{"formula": "(100)-oriented tetragonal CaNi4Ge6 surface", "sg": "I-42m", "case": "film thickness 9.4 Å", "xc": "TM", "remark": "doubtful: it includes the strain energy of another functional's geometry", "surface energy [J/m²]": 1.4}
{"formula": "(11-20)-oriented trigonal KMgSbCl6 surface", "sg": "P312", "case": "film thickness 10.0 Å", "xc": "DFT (r2SCAN)", "surface energy [J/m²]": 0.2}
{"formula": "(11-20)-oriented trigonal WTiSiC3 surface", "sg": "P3m1", "case": "film thickness 7.9 Å", "xc": "PET-OMat-S (machine-learned potential)", "surface energy [J/m²]": 1.8}
{"formula": "RbSr2BiO5", "sg": "Immm", "case": "(100) surface, 6.3 Å film", "xc": "MACE-MPA-0 (machine-learned potential)", "surface energy [J/m²]": 0.6}
{"formula": "(001)-oriented orthorhombic TiAu2Zn2 surface", "sg": "Cmcm", "case": "film thickness 8.6 Å", "xc": "vdW-DF-cx", "remark": "doubtful: it includes the strain energy of another functional's geometry", "surface energy [J/m²]": 2.0}
{"formula": "(001)-oriented orthorhombic YNi2Zn surface", "sg": "Pmma", "case": "film thickness 19.6 Å", "xc": "r2SCAN+rVV10", "surface energy [J/m²]": 1.2}
{"formula": "(110)-oriented titanium(IV) oxide-II surface", "sg": "Pbcn", "case": "film thickness 7.0 Å", "xc": "DFT (r2SCAN)", "surface energy [J/m²]": 1.0, "experiment": "TiO2 (rutile, P42/mnm): mean surface energy 2.2 J/m² (calorimetry)"}
{"formula": "La2Cu2O5", "sg": "Pbam", "case": "(010) surface, 20.8 Å film", "xc": "DFT (LDA)", "remark": "doubtful: it includes the strain energy of another functional's geometry", "surface energy [J/m²]": 0.8}
{"formula": "(0001)-oriented hexagonal Ag3Zn3In surface", "sg": "P63/m", "case": "film thickness 4.6 Å", "xc": "MACE-MPA-0 (machine-learned potential)", "surface energy [J/m²]": 0.6}
{"formula": "(110)-oriented orthorhombic Fe4PdNi5 surface", "sg": "Pmmm", "case": "film thickness 6.1 Å", "xc": "hybrid DFT (HSE06)", "remark": "doubtful: it includes the strain energy of another functional's geometry", "surface energy [J/m²]": 1.8}
{"formula": "(101)-oriented tetragonal Mg4Sc5Rh surface", "sg": "P4/mmm", "case": "film thickness 9.6 Å", "xc": "AM05", "remark": "doubtful: it includes the strain energy of another functional's geometry", "surface energy [J/m²]": 1.4}
{"formula": "(11-20)-oriented rhombohedral ordered Ba0.5Sr0.5Cl2 surface", "sg": "R-3m", "case": "film thickness 10.0 Å", "xc": "DFT (PBEsol)", "surface energy [J/m²]": 0.3}